Calculated properties

- amorphous HfO2 with 6.7 OH per nm², reaction HfCl4 → HfCl3* + Cl* at a full inhibitor layer of iodoethane (bound by EtI → C2H5* + I*; 1.7 per nm²), less one molecule per cell,, 1.19 nm² cell, gas at 10 Pa: transition-state theory on optB88-vdW//r2SCAN+rVV10 (remark: not checked against measurements; one patch of a glass that a learned potential made; the product can fall back, so it assumes a further step that takes 1 s; with estimated vibrations) log10 of the net rate per site in s⁻¹ at 150 °C, ignoring competing reactions -13.4, log10 of the net rate per site in s⁻¹ at 250 °C, ignoring competing reactions -10.7, log10 of the net rate per site in s⁻¹ at 350 °C, ignoring competing reactions -8.8